compound  symmetry  case  theory  remark  result
reaction Si(CH3)3(NHSiF3) + H2O → Si(CH3)3(NH2) + SiF3(OH) in aqueous solution  -  undissociated solutes at 1 mol L⁻¹ in pure water, no explicit solvent molecules  ωB97M-V/SMD//B3LYP-D4  checked against only a few measurements  ΔG_rxn at 25 °C -18.8 kJ mol⁻¹; electronic energy difference ΔEel (products minus reactants) -0.5 kJ mol⁻¹
TaN  P-62m  osmium diffusion via vacancies, occupying the Ta lattice site, associated with a missing Ta atom  r2SCAN meta-GGA  -  Bader atomic charge of osmium in the transition-state configuration -0.01 e; magnetic moment of Os at the transition state 0.03 μ_B; transition-state relaxation volume 4.1 Å³; minimum Os-N distance at the transition state 2.00 Å
Pt atom occupying an Ta site in amorphous Ta50C25N25  -  sample mean, one value per site  PBEsol on r²SCAN geometries  not checked against measurements; a learned potential made the glass; some hops differ from the host atom's; sites were chosen for an easy hop of the host's atom  attractive interaction energy with a neighbouring Ta vacancy (negative if repulsive) -0.45 eV
amorphous Ga-Zn mixed oxide with a molar Ga-to-Zn ratio of 1:2  -  Ga atom (neighbours O at 1.83, 1.84 and 1.90 Å; H at 1.65 Å; nearest metal Ga at 3.04 Å; 1.65 Å from the defect) at an O vacancy holding one H (charge 0; as H on metal; the missing O was bonded to 1 Ga and 3 Zn; nearest metals Zn at 1.7 Å, Zn at 2.0 Å, Zn at 2.1 Å, Ga at 2.2 Å and Zn at 3.3 Å)  LAK on r²SCAN geometries  a learned potential made the glass; this form is never the stable one in HSE06  l = 0 component of the spin population in the atom's PAW augmentation sphere 0.032 electrons; p-orbital spin population in the atom's PAW sphere 0.044 electrons; atomic d spin population ρd within the PAW radius 0.006 electrons
O(2×1)/Mo(110) with threefold-hollow adsorption at θ_O = 0.5  -  F atom (bonded to 3 Mo of the surface; one of 2 alike) of reacted ClF3 (split into Cl (on Mo) and 3 × F (on Mo)), adsorbate coverage of 0.89 per nm²  r²SCAN ΔSCF on r²SCAN+rVV10 geometries  its lab check passed, but had no case like this; other products may be lower  F 1s binding energy (referenced to the Fermi level, calibrated to one measured line) 684.52 eV
bare (010) surface of NiSi (space group Pnma, b < a and b < c)  -  C atom (in C6H7; bonded to 3 C, and to Ni of the surface) of reacted Pt(MeCp)Me3 (split into C2H6Pt (on Ni and Si), C6H7 (on Ni and Si) and CH3 (on Si)), adsorbate coverage of 0.89 per nm²  r²SCAN ΔSCF on r²SCAN+rVV10 geometries  its lab check passed, but had no case like this; the thin slab distorts; the surface is metastable, as it has a lower form; other products may be lower  C 1s binding energy (referenced to the Fermi level, calibrated to one measured line) 284.55 eV
free-standing HfO2 slab (parent phase: tetragonal P42/nmc, orientation: (110), cation layers: 6)  -  top and bottom surfaces each with 2 NH3 added per 26 Å², Miller indices of the 3.6 × 3.6 × 5.2 Å cell  r²SCAN+rVV10  not checked against measurements; it may have no barrier to the lower form; only metastable  effective coordination number in cation layer 1 from the surface, averaged over both faces 6.75; effective coordination number in cation layer 2 from the surface, averaged over both faces 6.6; effective coordination number in cation layer 3 from the surface, averaged over both faces 6.8
GaN  -  iron–nitrogen defect pair (Fe_Ga–N_i), charge -1, spin 3/2, about Cs symmetry, nucleus: Ga with 5 N at 1.92 to 2.03 Å, 3.17 Å from the atom with the most spin  r²SCAN on HSE06 geometries  -  ⁶⁹Ga nuclear quadrupole coupling eQV_zz/h 28.7 MHz; Voronoi atomic spin population ρ 0.004 electrons
hydroxylated α-cristobalite SiO2(101) (single silanols, 4.9 OH/nm²)  -  O atom (in C2H7O3Si; bonded to H and O; accepting an H bond from O, donating an H bond to O) of the adsorbed product of the step O-SiHMe2* + O3 → O-SiMe2(OOOH)* (earlier: SiH2Me2 binds at O-H and loses H as H2), adsorbate coverage of 0.61 per nm²  HSE06 ΔSCF on r²SCAN+rVV10 geometries  not checked against measurements; the product may have lower forms; less sure, as electrons probably drifted into a level that the hole pulls down  ΔBE(O 1s) vs. O bonded to O in O3(g) -2.29 eV
amorphous Ga-Zn mixed oxide with a molar Ga-to-Zn ratio of 2:1  -  O atom (bonded to 3 Ga; to 2 Ga and 1 Zn without the defect; 3.03 Å from the defect) at an O vacancy (charge +2; the missing O was bonded to 2 Ga and 1 Zn; nearest metals Ga at 1.9 Å, Ga at 2.2 Å, Zn at 2.5 Å, Ga at 3.4 Å and Ga at 3.5 Å)  HSE06 on r²SCAN geometries  such values missed their lab check; a learned potential made the glass  nuclear quadrupole coupling constant C_Q of ¹⁷O 5.15 MHz
ligand loss from adsorbed Al(N(CH3)2) yielding one Al adatom and adsorbed N(CH3)2 on Al-terminated NiAl(100)  -  -  r²SCAN+rVV10//rev-vdW-DF2  this method puts whole depositions too far uphill  reaction energy for separately adsorbed reactants and products -0.45 eV
pseudomorphic Si0.5Ge0.5 on Si(001)  -  Ge atom (bonded to 3 Si at 2.37 to 2.41 Å and 1 Ge at 2.44 Å; 3.8 Å from the defect's centre; 4.9 Å into the Si0.5Ge0.5 from the interface) at a Ge vacancy (charge -1; spin moment 1 μB; 2.1 Å into the Si0.5Ge0.5 from the interface) in a stack  r²SCAN ΔSCF on HSE06 geometries  atoms' shifts narrowly missed their lab check; one small model of the interface; the mean of any spin-split line  Ge 2p BE shift (reference: mean line position inside defect-free Si0.5Ge0.5) -0.33 eV
polar orthorhombic (Pca21) HfO2 with Be on 3.12% of the cation sites and compensating vacancies on 1.56% of the O sites  -  (111) film at -2% biaxial strain, one quasi-random Hf31BeO63 cell, uniform polarization reversal with the polar and spacer layers swapping roles  HSE06 on r²SCAN+rVV10 geometries  -  calculated energy band gap (at the transition state) 5.88 eV
SiH3Cl* → SiH2Cl* + H* on Si-terminated C54-TiSi2(111) with 5.9 I/nm² preadsorbed  -  in-plane cell area 1.36 nm²  harmonic transition-state theory on r²SCAN+rVV10//rev-vdW-DF2  the same calculation in rev-vdW-DF2 missed its lab check on clean surfaces' barriers; the layer has a lower arrangement that the search missed; the saddle has no imaginary mode on a rigid slab; the surface itself rearranges; the layer rearranges into a higher form than its reference, and a lower one may exist; any barrier to entering the layer is left out  log10(sr) at 300 °C, with sr the reactive sticking coefficient without blocking by the layer -5.7
Co  Fm-3m  Cu_Co-C_i pair, 108-atom host supercell  r2SCAN meta-GGA  not checked against measurements; r2SCAN overstates cobalt's moment; only an order of magnitude, with no vibrational entropy  log₁₀ K_pair at 100 °C (dilute-limit equilibrium ratio of pair concentration to the product of isolated-solute concentrations, all per host atom) 2.1; log₁₀ K_pair at 400 °C (dilute-limit equilibrium ratio of pair concentration to the product of isolated-solute concentrations, all per host atom) 1.8
adsorbate-free Ru(0001)  -  O atom (bonded to C and Ti) of intact adsorbed Ti(OiPr)4, adsorbate coverage of 0.63 per nm²  PBEsol ΔSCF on r²SCAN+rVV10 geometries  not checked against measurements; a charge-transfer final state, so the main line may lie higher  core-level O 1s binding-energy shift (relative to O bonded to C and Ti in gaseous Ti(OiPr)4, after adding the adsorbate-free surface's work function) 0.15 eV
NF3 adsorbed on Si0.5Ge0.5(100), with OH on each dimer's Si and H on its Ge, on alternate sides of the row  -  coverage 0.82 per nm², intact  ωB97M-V//r²SCAN+rVV10  not checked against measurements; one random arrangement of the alloy; at best metastable, as a reacted form is lower in r2SCAN+rVV10  adsorption energy (negative if bound) -0.22 eV
amorphous SiO2 on amorphous InGaZnO4 (model 2)  -  O atom (bonded to 1 H at 0.97 Å, 1 Ga at 1.83 Å and 1 In at 2.23 Å; bonded to the added H; 2.0 Å into the amorphous InGaZnO4 from the interface) at an O vacancy with added H (charge +3; 2.4 Å into the amorphous InGaZnO4 from the interface) in a stack  HSE06 ΔSCF  atoms' shifts narrowly missed their lab check; one small model of the interface; includes a wider rearrangement of the stack; an unsure alignment; atoms move off their sites; the passivant doesn't stay bonded at the defect  O 1s chemical shift relative to the same atom in the absence of the defect 1.97 eV
metathesis reaction BH2CH3 + SiH4 → BH3 + SiH3CH3 in the gas phase  -  -  ωB97X-D3(BJ)  -  entropy of activation at 298 K with respect to the free reactants (singlet channel, 1 bar standard state) -159.2 J/(mol K); ZPE contribution to ΔH‡ relative to the separated reactants on the singlet surface 18.8 kJ mol⁻¹
Si  -  gallium–manganese defect pair (Ga_Si–Mn_i), total magnetic moment 5 μB for q = +1 and 4 μB for q = 0  DD-r²SCAN  -  E(+/0) - E_VBM 0.78 eV; E_CBM - E(+/0) 0.37 eV
β polymorph of Si3N4 with 6.0 NH2 and 6.0 NH per nm² on its (0001) facet  -  one impact of a neutral 25 eV Ar atom, incident along the normal, aimed at a point 0.1 Å from the highest Si atom, on a line that passes 0.52 Å from H 0.9 Å above the top and 0.98 Å from N at the top, slab at 0 K, at the moment of the greatest force on the projectile  r2SCAN meta-GGA  not checked against measurements; one trajectory, not a mean  potential energy with respect to the substrate at rest and the projectile at infinite separation 15.08 eV
Mg-on-Ga substitutional defect near the amorphous Al2O3/amorphous InGaZnO4 heterointerface  -  0.2 Å from interface 2 in a-InGaZnO4, coordinated by 5 O  HISS  one site in one model; involves a charge at which the stack's own anions bond to each other; the same calculation in HSE06 missed its lab check  Et − Ev (+1/-1), a-InGaZnO4 2.32 eV
reaction Ir(CH2CHCHCH2)(Cp)* → Ir(CH2CHCCH2)(Cp)* + H* on Ir(111) precovered with 5.6 NH per nm²  -  in-plane cell area 1.61 nm²  RPBE//rev-vdW-DF2  the layer has a lower arrangement that the search missed; counts from the reactant's rearranged layer; the top may be too high, as its layer is in a higher form than the reactant's; the search may have missed a lower arrangement of the layer; it binds differently on the clean surface  change in apparent activation energy relative to the clean surface, both measured from the gas phase 1.05 eV
aqueous conversion of [RuO2(H2PO4)(OH)(H2O)] (trigonal bipyramidal, singlet, ligand bound by 1 phosphoryl O, protonated at phosphoryl O ×2) to [RuO2(H2PO4)(OH)(H2O)] (trigonal bipyramidal, triplet, ligand bound by 1 phosphoryl O, protonated at phosphoryl O ×2)  -  ligand, in any protonation state: phosphate  ωB97M-V/SMD//B3LYP-D4 with no outer waters  not checked against measurements; a closed shell was kept, though an open one is lower  standard Gibbs energy change (ΔG°, 25 °C) -4.5 kJ mol⁻¹
monoanion [Cr(C2H5O7P2)(OH)(H2O)3]⁻ in water solution  -  octahedral, quartet, ligand bound by 2 phosphoryl O, protonated at alcohol O and phosphoryl O; ligand, in any protonation state: 1-hydroxyethane-1,1-diphosphonate  ωB97M-V/SMD//B3LYP-D4 with no outer waters  -  HOMO energy level (E_HOMO) -9.651 eV; E(LUMO) (may correspond to a diffuse state) 0.563 eV; Gibbs energy of solvation in a continuum solvent -508.6 kJ mol⁻¹; molecular dipole moment referenced to the center of mass 27.41 D
Hf(HCl)(NH)Cl(ads) on HfN(100) with Hf/N termination  -  -  RPBE//rev-vdW-DF2  the same calculation in rev-vdW-DF2 missed its lab check  E_form using solid Hf and HCl, NH3 and H2 gases as references -2.56 eV
gaseous SnCl2Br2  -  name: dibromodichlorotin  G0W0@ωB97X-D3(BJ)//ωB97X-D3(BJ)  not checked against measurements  electron binding energy of occupied level 2, numbered downward from the highest with degenerate levels taken together 11.7 eV; electron binding energy of occupied level 3, numbered downward from the highest with degenerate levels taken together 12.2 eV; electron binding energy of occupied level 4, numbered downward from the highest with degenerate levels taken together 12.5 eV; electron binding energy of occupied level 5, numbered downward from the highest with degenerate levels taken together 13.8 eV; electron binding energy of occupied level 6, numbered downward from the highest with degenerate levels taken together 13.9 eV; electron binding energy of occupied level 7, numbered downward from the highest with degenerate levels taken together 14.1 eV
SiMe3Cl adsorbed on hydroxylated α-Al2O3(1-102), with 4.1 terminal OH and 4.1 bridging OH per nm²  -  molecularly adsorbed at 0.82 per nm²  rev-vdW-DF2//r²SCAN+rVV10  not checked against measurements; at best metastable, as a reacted form is lower in r2SCAN+rVV10  adsorption energy (negative if bound) -0.41 eV
reaction Ir(acac)(CO)* → Ir(acac)* + CO* on Si-terminated IrSi(011) (axes b < a < c)  -  acac: acetylacetonate  harmonic transition-state theory on r²SCAN+rVV10//rev-vdW-DF2  the same calculation in rev-vdW-DF2 missed its lab check on barriers  log10 of the forward rate constant in s⁻¹ at 200 °C -4.9; log10 of the forward rate constant in s⁻¹ at 300 °C -1.8; log10 of the forward rate constant in s⁻¹ at 400 °C 0.3; log10(k_rev/s⁻¹) at 300 °C, per site at unit coverages 8.6
HCOOH adsorbed on Rh(111) precovered with 1.9 (EtCp) per nm²  -  1.57 nm² cell  optB88-vdW//rev-vdW-DF2  the same calculation in rev-vdW-DF2 missed its lab check on clean surfaces  adsorption energy E_ads (negative = bound) -0.71 eV
the transition state in the aqueous oxidation of the Si-H bond of Si(OSiH3)3-H (a cluster model of silicon's native oxide) by Br2  -  3 further explicit waters, etchant at 1 mol/L, one-step oxidation; at this point: Si-O forms, H-Br forms, Si-H breaks and Br-Br breaks  B3LYP-D4/C-PCM  -  silicon–hydrogen separation along the bond to the leaving group 1.492 Å; imaginary frequency (absolute value) 93 1/cm; d(Si–O) of the forming bond 2.256 Å; angle between the forming bond and the leaving-group bond 74 deg
P substituting for Al at the coincidence interface of IrAl(110) with O-terminated α-quartz SiO2(0001)  -  most stable site, one solute atom per 1.27 nm², matched at 10:6 surface cells, rotated by 0°, SiO2 strained by 1.4% and -0.6%  r2SCAN meta-GGA  an idealized interface, with no sites tried inside the SiO2; the partner has distorted; the host has moments that may be an artifact  closest P-Ir separation at the solute atom 2.40 Å; closest P-Al separation at the solute atom 2.98 Å; atoms-in-molecules (AIM) charge of the P solute atom -0.04 e; P solute Voronoi volume 16.5 Å³